compound; symmetry; method; formation energy [eV/atom]; measured
tetragonal MgFeSi2O6; I4/m, No. 87; r2SCAN+U; -2.7; MgFeSi2O6 (hypersthene, Pbca): formation enthalpy -658.6 kcal/mol
triclinic Fe3VO6; P-1, No. 2; r2SCAN+U; -1.9; -
monoclinic P2O2F4; Cc, No. 9; r2SCAN+D4; -2.4; -
trigonal FePd2; P-3m1, No. 164; DFT-r2SCAN; -0.1; -
hexagonal PdBi; P6/mmm, No. 191; DFT-PBE; -0.2; -
CsNbBr3; P63/mmc; DFT-HSE06; -1.4; -
tetragonal Sr2CdBeTe4; I-42m, No. 121; r2SCAN+rVV10; -1.1; -
trigonal KAu3Te2; P-3m1, No. 164; r2SCAN+rVV10; -0.3; -